Simulation summary

| crystal | symmetry | system | method | remark | isotropic part of the nitrogen-14 hyperfine tensor [MHz] | ¹⁴N anisotropic hyperfine constant b (A∥ = a + 2b) [MHz] | quadrupolar coupling constant CQ for nitrogen-14 [MHz] | quadrupolar asymmetry parameter ηQ | Voronoi spin population of the atom [electrons] | atomic s spin population ρs (PAW sphere) [electrons] |
|---|---|---|---|---|---|---|---|---|---|---|
| β-Si3N4 | P63/m | C on N's site next to interstitial H, charge -1, spin 1/2, on the N site with 3 Si at a mean 1.74 Å, about Cs symmetry, nucleus: N with 3 Si at 1.71 to 1.74 Å, 1.74 Å from the atom with the most spin, mean of 2 alike, the higher in isotropic coupling's size of 2 such | HSE06 hybrid DFT | this charge is never the stable one | 43.4 | 1.55 | -2.11 | 0.14 | 0.066 | 0.013 |